DFT results

WC gives Co$_{4}$N (space group Pm-3m) a magnetization M of 1.23 μB per atom.
r2SCAN predicts that NpAsS (space group P4/nmm) has a magnetization M of 1.26 μB per atom.
r2SCAN gives Pd$_{3}$Ni$_{4}$ (space group Imm2) (FM) a magnetization M of 0.60 μB per atom.
PBEsol gives VMnFeMg (space group P-43m) (remark: doubtful) a magnetization M of 0.44 μB per atom.
r2SCAN+rVV10 predicts that Mn$_{2}$Co$_{3}$PtNi$_{2}$ (space group Pmm2) has a magnetization M of 1.82 μB per atom.
TM gives ZrCrSb (space group Pnma) (+1.6% uniaxial strain along [010], other dimensions held) a magnetization M of 0.00 μB per atom.
SCAN gives ZnNi$_{2}$Br$_{6}$ (space group P-31m) (lattice parameters set to CdNi$_{2}$Br$_{6}$ values) a magnetization M of 0.44 μB per atom.
r2SCAN gives Mn$_{2}$Co$_{4}$AlSi (space group R-3m) a magnetization M of 1.13 μB per atom.